Computed values

compound; symmetry; functional; remark; result; experimental value
Tm(OH)2Cl; P21/m, no. 11; r2SCAN and r2SCAN+rVV10; -; "electronic permittivity 3.31; ionic permittivity 5.98; refractive index 1.82; birefringence 0.069; reflectance below the gap 0.085; electronic polarisability 7.00 Å³ per formula unit"; -
AgScSnS3; Cmcm, no. 63; DFT (r2SCAN); has imaginary modes; "electronic permittivity 9.84; refractive index 3.14; birefringence 0.076; reflectance below the gap 0.267; electronic polarisability 24.1 Å³ per formula unit; highest polar longitudinal frequency 354 cm-1"; -
B2O3-II; -; hybrid DFT (HSE06); -; "electronic permittivity 2.86; refractive index 1.69; birefringence 0.030; reflectance below the gap 0.066; electronic polarisability 3.40 Å³ per formula unit"; "B2O3 (amorphous): refractive index 1.45; B2O3 (hexagonal, P3121): size of the birefringence 0.033"
K2Te2O5; P21/c, no. 14; hybrid DFT (HSE06); -; "electronic permittivity 3.25; refractive index 1.80; birefringence 0.152; reflectance below the gap 0.082; electronic polarisability 16.5 Å³ per formula unit"; -
Ca2TiTaO6; C2/m, no. 12; hybrid DFT (HSE06); -; "electronic permittivity 4.53; refractive index 2.13; birefringence 0.085; reflectance below the gap 0.130; electronic polarisability 15.5 Å³ per formula unit"; -
double perovskite La2FeCrO6; P21/c, no. 14; hybrid DFT (HSE06); -; "electronic permittivity 5.13; refractive index 2.26; birefringence 0.026; reflectance below the gap 0.150; electronic polarisability 16.6 Å³ per formula unit"; -
Ba3IrO6; P4/mnc, no. 128; r2SCAN and HSE06; has imaginary modes; "electronic permittivity 4.83; refractive index 2.20; birefringence 0.010; reflectance below the gap 0.140; electronic polarisability 22.5 Å³ per formula unit; highest polar longitudinal frequency 693 cm-1"; -
VO3; C2/m, no. 12; hybrid DFT (HSE06); -; "electronic permittivity 3.69; refractive index 1.92; birefringence 0.462; reflectance below the gap 0.099; electronic polarisability 6.14 Å³ per formula unit"; -